Calculated properties

Crystal & Symmetry & Case & Theory & Remark & Highest Γ-point phonon frequency [cm⁻¹] \\
\hline
cadmium diarsenide & I4122 & -2.25% uniaxial strain along [110], other dimensions held & PET-OMat-S (machine-learned potential) & without LO-TO splitting & 245 \\
cerium oxyselenide & P-3m1 & on the lattice of Ce2O2S & DFT (PBEsol) & without LO-TO splitting & 386 \\
SrCaAgP & F-43m & - & DFT (PBEsol) & without LO-TO splitting & 163 \\
TaWAu8 & Cmmm & - & EAM (force field) & without LO-TO splitting & 137 \\